1. Cu self-diffusion along the Σ7 (111) twist grain boundary in fcc Cu: r2SCAN meta-GGA (remark: this method missed its lab check) copper vacancy formation energy 0.76 eV, copper self-interstitial formation energy 2.38 eV